First-principles data

[r2SCAN+rVV10 with HSE06 band edges] P4/mmm CoPt(001) on F-43m TiPtGe(100) (remark: this method failed a lab check: a barrier's change between two metals on one substrate): electron barrier = 0.95 eV, hole barrier = 0.56 eV
[DFT (r2SCAN)] Ag(111)/Si(111) interface (remark: an idealized interface; this method failed its lab check): electron barrier = 0.64 eV, hole barrier = 0.14 eV
[r2SCAN with HSE06 band edges] ZrGa in contact with β-Ga₂O₃(100) (remark: this method failed its lab check): electron barrier = 0.11 eV, hole barrier = 4.08 eV
[r2SCAN with HSE06 band edges] YAs in contact with CdZnTe₂(001) (remark: this method failed a lab check: a barrier's change between two contacts on one III–V crystal; this method failed a lab check: a barrier's change between two nitrides or other such compounds on Si or Ge): electron barrier = 1.18 eV, hole barrier = 0.30 eV
[r2SCAN+rVV10 with HSE06 band edges] Pt₅Se₄(001) contact to Sb₂Se₃(100) (remark: this method failed a lab check: a barrier's change between two metals on one substrate): electron barrier = 0.81 eV, hole barrier = 0.53 eV
[r2SCAN with HSE06 band edges] Na on GaN(10-10) (remark: this method failed its lab check): electron barrier = 0.84 eV, hole barrier = 2.31 eV
[r2SCAN with HSE06 band edges] Pd3Pb on Si(110) (remark: this method failed its lab check): electron barrier = 0.61 eV, hole barrier = 0.51 eV
[r2SCAN with HSE06 band edges] Os in contact with GaN(101̄0) (remark: this method failed its lab check): electron barrier = 1.42 eV, hole barrier = 1.74 eV
[r2SCAN with hybrid band edges] a-Ta₀.₇Sc₀.₃O₂.₂ gate dielectric on GaN (remark: a learned potential made the glass; this method failed a lab check: barrier for electrons): electron barrier = 1.565 eV
[r2SCAN with HSE06 band edges] PdSn3 on Ge(001) (remark: this method failed its lab check): electron barrier = 0.57 eV, hole barrier = 0.08 eV
[r2SCAN with HSE06 band edges] Y₃Ge₅ in contact with InP(001) (remark: this method failed a lab check: a barrier's change between two contacts on one III–V crystal; this method failed a lab check: a barrier's change between two nitrides or other such compounds on Si or Ge): electron barrier = 0.52 eV, hole barrier = 0.82 eV
[r2SCAN+rVV10 with HSE06 band edges] CuTe(001) contact to Sb₂Se₃(101) (remark: this method failed a lab check: a barrier's change between two metals on one substrate): electron barrier = 0.41 eV, hole barrier = 0.93 eV
[r2SCAN with hybrid band edges] a-P₀.₇Y₀.₃O₂.₂ gate dielectric on GaN (remark: a learned potential made the glass; this method failed a lab check: barrier for electrons): electron barrier = 3.871 eV
[r2SCAN with HSE06 band edges] Bi on InP(110) (remark: this method failed a lab check: a barrier's change between two contacts on one III–V crystal; this method failed a lab check: a barrier's change between two nitrides or other such compounds on Si or Ge): electron barrier = 0.47 eV, hole barrier = 0.86 eV
[r2SCAN with HSE06 band edges] WSi₂ in contact with AlN(101̄0) (remark: this method failed its lab check): electron barrier = 2.20 eV, hole barrier = 3.41 eV
[r2SCAN with HSE06 band edges] VRh in contact with SiGe(001) (remark: this method failed its lab check): electron barrier = 0.69 eV, hole barrier = 0.35 eV
[r2SCAN with HSE06 band edges] ScNi₂ in contact with H-terminated diamond(111) (remark: this method failed its lab check): electron barrier = 3.29 eV, hole barrier = 2.00 eV
[r2SCAN+rVV10 with HSE06 band edges] Nb₃Ge(100) contact to ZnP₂(001) (remark: this method failed a lab check: a barrier's change between two metals on one substrate): electron barrier = 0.51 eV, hole barrier = 1.62 eV
[r2SCAN with HSE06 band edges] V₃Si in contact with AlGaN₂(0001) (remark: this method failed its lab check): electron barrier = 0.65 eV, hole barrier = 3.54 eV
[r2SCAN+rVV10 with HSE06 band edges] Al(111)/ScPO₄(100) (zircon structure): electron barrier = 1.58 eV
[r2SCAN with hybrid band edges] a-Y₀.₆P₀.₄O₁.₉ gate dielectric on 4H-SiC (remark: a learned potential made the glass; this method failed a lab check: barrier for electrons): electron barrier = 1.761 eV
[r2SCAN with HSE06 band edges] TiSi₂ in contact with AlGaAs₂(001) (remark: this method failed a lab check: a barrier's change between two contacts on one III–V crystal; this method failed a lab check: a barrier's change between two nitrides or other such compounds on Si or Ge): electron barrier = 0.80 eV, hole barrier = 0.94 eV
[r2SCAN+rVV10 with HSE06 band edges] Al(001) on AlN(11−20) (wurtzite structure): electron barrier = 2.27 eV [lab value: Al on AlN: Schottky barrier for electrons 1.76 eV (film)]
[r2SCAN+rVV10 with HSE06 band edges] monolayer WSSe (S side down)/Tl(0001) (remark: this method failed a lab check: a barrier's change between two contacts, against spectra): electron barrier = 0.208 eV, hole barrier = 1.722 eV